DFT results

InGeO3 (#162) was studied in PBEsol, with HSE06's band energies, where its electron mobility weighted by the density-of-states effective mass to the power 3/2 equals 35 cm²/(V s) and its electron mobility μ_n parallel to c (tetragonal, trigonal or hexagonal symmetry) equals 280 cm²/(V s).

4H-ZnS (P63mc) was studied in PBEsol, with HSE06's band energies, where its electron mobility weighted by the density-of-states effective mass to the power 3/2 equals 43 cm²/(V s) and its electron mobility μ_e in the [001] direction equals 490 cm²/(V s).